Calculations on rhombohedral As$_3$Mg$_3$V$_2$ in No. 155 with PET-OMat-S (machine-learned potential) yield an average volume per atom of 17.8 Å³/atom.
Calculations on monoclinic P$_4$Si$_2$Sr$_3$ in No. 15 with DFT-PBEsol yield a harmonic average of the effective mass of holes over crystal directions of 1.712 m_0, a Voigt–Reuss–Hill shear modulus of 33.85 GPa, a Hill Young's modulus E$_H$ of 83.39 GPa, a polycrystalline Poisson's ratio ν (Hill average) of 0.232 and an aggregate compressional wave velocity V$_P$ of 5.374 km s⁻¹.
Calculations on WMoS2Se2 in P3m1 with PBE+D3(BJ) yield an a-axis lattice constant of 3.213 angstrom, a unit-cell parameter c of 12.40 angstrom, a theoretical density of 7.522 g cm⁻³ and an average nearest-neighbor distance of 2.448 angstrom.
Calculations on rhombohedral CdO$_3$Sn in No. 155 ((11$\bar{2}$0) biaxial strain, ε = +1.6%) with DFT-PBEsol yield an electron effective mass of 0.14 m_0.